First-principles data

r2SCAN and HSE06 run on Gd2RuO6 (No. 15) finished: strongest infrared line = 735 cm-1, strongest infrared line's intensity = 903 km/mol, total infrared intensity = 7923 km/mol, highest polar longitudinal frequency = 817 cm-1